DFT results

Zr2InN (P63/mmc), Si substituting for In, 1 in 8
functional: SG4
N(E) within ~0.4 eV of E_F: 0.401 states/eV per atom

AgZn2GaO4 (I-42m), Mg substituting for Ag, 1 in 4
functional: DFT-PBEsol
N(E) within ~0.4 eV of E_F: 0.046 states/eV per atom

Y8As4PSe3 (No. 166), neutral vacancy on the selenium sublattice, simulation box of 32 atoms
functional: DFT-r2SCAN
N(E) within ~0.4 eV of E_F: 0.307 states/eV per atom

SrCaSi4 (No. 119)
functional: OFR2
N(E) within ~0.4 eV of E_F: 0.290 states/eV per atom

Fe4Co2PtNi (No. 123), neutral interstitial hydrogen, simulation box of 32 atoms
functional: DFT-r2SCAN
N(E) within ~0.4 eV of E_F: 0.761 states/eV per atom
spin polarization near the Fermi level: -65.95 %
net spin magnetisation per cell: 62.67 Bohr magnetons
maximum site-projected spin moment: 2.924 Bohr magnetons

Ru7Ni3 (No. 187), substitutional platinum impurity at the ruthenium site (site 4 of 4), x_Pt = 14.3%
functional: DFT-r2SCAN
N(E) within ~0.4 eV of E_F: 1.033 states/eV per atom
spin polarization near the Fermi level: -30.23 %
net spin magnetisation per cell: 2.01 Bohr magnetons
maximum site-projected spin moment: 0.814 Bohr magnetons

VRuCoPt (No. 47), neutral vacancy on the platinum sublattice, simulation box of 32 atoms
functional: HSEsol
N(E) within ~0.4 eV of E_F: 0.442 states/eV per atom

ZrRhZnIn (No. 216)
functional: DFT (LDA)
N(E) within ~0.4 eV of E_F: 0.415 states/eV per atom

Sc2AuGa3 (P3m1), neutral Sc interstitial, 36-atom cell
functional: DFT-PBEsol
N(E) within ~0.4 eV of E_F: 0.425 states/eV per atom

AlB2-type niobium diboride
functional: WC
N(E) within ~0.4 eV of E_F: 0.335 states/eV per atom

Sr2MoAlO6 (No. 225), neutral aluminum-on-molybdenum antisite, simulation box of 40 atoms
functional: DFT-r2SCAN
N(E) within ~0.4 eV of E_F: 0.176 states/eV per atom
spin polarization near the Fermi level: 55.68 %
net spin magnetisation per cell: 0.998 Bohr magnetons
maximum site-projected spin moment: 0.224 Bohr magnetons

CuF3 (Im-3), Pt substituting for Cu, 1 in 8
functional: r2SCAN+D3(BJ)
N(E) within ~0.4 eV of E_F: 0.427 states/eV per atom

Sr2AuAg3Al4 (No. 21), substitutional indium impurity at the aluminum site (site 2 of 3), 1/12 substitution
functional: DFT-r2SCAN
N(E) within ~0.4 eV of E_F: 0.448 states/eV per atom

Ba3AlSb2SO8 (No. 2), dopants close together
functional: HSEsol
N(E) within ~0.4 eV of E_F: 0.080 states/eV per atom

Co2AlSi2 (No. 164), substitutional antimony impurity at the aluminum site, 1/6 substitution
functional: r2SCAN+rVV10
N(E) within ~0.4 eV of E_F: 0.258 states/eV per atom

Ti4Co3Pd (R-3m), neutral Co vacancy (14-fold site), 32-atom cell
functional: r2SCAN+rVV10
remark: doubtful
N(E) within ~0.4 eV of E_F: 0.819 states/eV per atom
spin polarization near the Fermi level: 20.14 %
net spin magnetisation per cell: 9.28 Bohr magnetons
maximum site-projected spin moment: 1.520 Bohr magnetons